Relaxed structures from a DFT study of C on N's site next to Ti on Al's site in AlN (P63mc)

They can include metastable forms, forms that only their symmetry keeps from distorting, and reference structures, such as a clean host or a free molecule. Many lattices were held, and may come from another functional. Learned potentials proposed many of the starting structures, and made any amorphous part.

A supercell with the defect (79 Al, 1 C, 79 N and 1 Ti atoms, charge +1, net moment 1 μB), relaxed in HSE06:
160
Lattice="-12.4285 0 0 6.2142 -5.3817 9.9579 -1.5536 13.4542 0" pbc="T T T"
Al -6.214 1.791 0
Al -3.108 1.792 -0.001
N -10.876 -0.903 1.898
N -7.764 -0.903 1.898
N -4.656 -0.895 1.894
N -1.559 -0.9 1.892
N -9.318 1.778 1.897
N -6.213 1.791 1.901
N -3.107 1.793 1.899
N -0.003 1.778 1.896
N -10.874 4.455 1.905
N -7.766 4.482 1.903
N -4.66 4.485 1.9
N -1.555 4.483 1.902
N -9.299 7.188 1.904
N -6.207 7.181 1.892
N -3.115 7.181 1.892
N -0.022 7.188 1.903
N -10.874 9.865 1.9
N -7.757 9.873 1.893
N -4.661 9.871 1.893
N -1.563 9.873 1.892
Al -10.876 0.886 2.489
Al -7.76 0.886 2.49
Al -4.659 0.895 2.491
Al -1.562 0.887 2.488
Al -9.289 3.55 2.495
Al -6.206 3.58 2.492
Al -3.115 3.581 2.492
Al -0.032 3.551 2.494
Ti -10.874 6.276 2.505
Al -7.724 6.267 2.494
Al -4.66 6.278 2.486
Al -1.597 6.268 2.494
Al -9.307 9.014 2.494
Al -6.208 8.974 2.487
Al -3.114 8.975 2.486
Al -0.014 9.014 2.493
Al -10.874 11.667 2.489
Al -7.759 11.668 2.488
Al -4.662 11.661 2.489
Al -1.561 11.668 2.486
N -9.32 -1.793 4.388
N -6.204 -1.783 4.389
N -3.111 -1.793 4.391
N -0.009 -1.782 4.386
N -7.758 0.884 4.39
N -4.659 0.899 4.394
N -1.565 0.887 4.389
N 1.553 0.889 4.389
N -9.3 3.546 4.384
N -0.022 3.547 4.384
N -6.212 3.583 4.392
N -3.109 3.585 4.391
N -7.728 6.278 4.383
N -4.661 6.275 4.384
N -1.594 6.279 4.383
N -9.298 9.007 4.383
N -6.21 8.972 4.388
N -3.112 8.973 4.387
N -0.023 9.007 4.383
C 1.553 6.278 4.478
Al -7.763 -0.904 4.979
Al -4.656 -0.89 4.984
Al -1.562 -0.898 4.981
Al 1.552 -0.903 4.978
Al -9.31 1.76 4.981
Al -6.212 1.79 4.982
Al -3.109 1.793 4.982
Al -0.012 1.761 4.981
Al 1.553 4.357 4.978
Al -7.762 4.479 4.979
Al -4.661 4.483 4.979
Al -1.559 4.481 4.979
Al -9.215 7.238 4.981
Al -6.19 7.181 4.982
Al -3.131 7.182 4.982
Al -0.106 7.239 4.982
Al -7.746 9.89 4.982
Al -4.662 9.871 4.981
Al -1.575 9.891 4.981
Al 1.554 9.872 4.98
N -6.21 -3.586 6.88
N -3.107 -3.589 6.881
N -0.003 -3.586 6.879
N 3.107 -3.59 6.875
N -7.767 -0.901 6.881
N -4.659 -0.896 6.891
N -1.555 -0.899 6.883
N 1.553 -0.902 6.878
N -6.213 1.792 6.889
N -3.107 1.793 6.889
N -0.001 1.787 6.88
N 3.108 1.787 6.88
N -7.768 4.484 6.876
N -4.66 4.486 6.88
N -1.553 4.485 6.876
N 1.554 4.474 6.868
N -9.313 7.18 6.87
N -6.211 7.176 6.879
N -3.11 7.176 6.879
N -0.009 7.181 6.871
Al 1.553 6.279 7.444
Al -6.215 -1.795 7.469
Al -3.104 -1.798 7.469
Al 0 -1.794 7.471
Al 3.106 -1.795 7.467
Al -7.769 0.89 7.467
Al -4.66 0.897 7.469
Al -1.553 0.892 7.468
Al 1.553 0.891 7.467
Al -6.213 3.59 7.464
Al -3.108 3.591 7.465
Al -0.008 3.581 7.467
Al 3.115 3.58 7.467
Al -7.759 6.275 7.469
Al -4.66 6.279 7.472
Al -1.562 6.276 7.47
Al -6.212 8.969 7.47
Al -3.107 8.97 7.47
Al -0.001 8.98 7.471
Al 3.107 8.979 7.47
N 1.552 6.278 9.347
N -4.661 -4.487 9.368
N -1.552 -4.487 9.369
N 1.554 -4.484 9.365
N 4.658 -4.486 9.364
N -6.216 -1.797 9.375
N -3.105 -1.798 9.375
N 0 -1.796 9.371
N 3.107 -1.796 9.368
N -4.661 0.896 9.394
N -1.552 0.895 9.373
N 1.553 0.894 9.366
N 4.659 0.894 9.372
N -6.216 3.591 9.37
N -3.106 3.591 9.371
N 0.001 3.588 9.363
N 3.105 3.588 9.362
N -7.769 6.28 9.364
N -4.66 6.278 9.37
N -1.552 6.28 9.364
Al -4.66 -0.913 9.928
Al -6.227 1.8 9.927
Al -3.095 1.801 9.927
Al -6.216 -3.598 9.954
Al -3.105 -3.598 9.955
Al -1.549 -0.902 9.956
Al 1.554 -0.9 9.956
Al 4.655 -0.902 9.955
Al 0.006 1.795 9.951
Al 3.101 1.795 9.95
Al -4.661 4.489 9.954
Al -1.547 4.49 9.952
Al 1.553 4.489 9.95
Al 4.654 4.489 9.952
Al -6.215 7.174 9.956
Al -3.105 7.175 9.957
Al 0.003 7.176 9.952
Al 3.102 7.174 9.95
